compound, system, method, remark, result
a single Sn adatom at a B step (with a triangular microfacet) of Rh(111), -, transition-state theory on PBEsol, "the same calculation in r2SCAN+rVV10 missed its lab check on barriers; the prefactor is assumed, and may be tenfold off", "exchange-mediated step-descent rate per path, 25 °C 91 s⁻¹; exchange-mediated step-descent rate per path, 100 °C 10000 s⁻¹; exchange-mediated step-descent rate per path, 250 °C 2.3e+06 s⁻¹; exchange-mediated step-descent rate per path, 400 °C 4.5e+07 s⁻¹"
amorphous In2O3, "In atom (with a share of the trapped electrons; neighbours O at 2.15, 2.23, 2.26, 2.29 and 2.33 Å; nearest metal In at 3.05 Å; 2.22 Å from the defect) at an O vacancy holding one H (charge -1; as H on metal; the missing O was bonded to 4 In; nearest metals In at 1.9 Å, In at 2.2 Å, In at 2.4 Å, In at 2.4 Å and In at 3.4 Å)", DFT (r2SCAN), "not checked against measurements; a learned potential made the glass; it may ionize in a larger cell; metals trap two of the electrons, and in HSE06 such forms are almost never as stable as charge +1; includes a lasting rearrangement of the glass; without the cell's charged background, about 0.2 eV higher per unit of positive charge; with the core hole its sign may differ", "In 1s binding energy shift in the initial-state approximation, relative to the In mean in the pristine film 0.11 eV; In 1s binding energy shift without final-state effects, relative to the same atom in the absence of the defect 0.02 eV"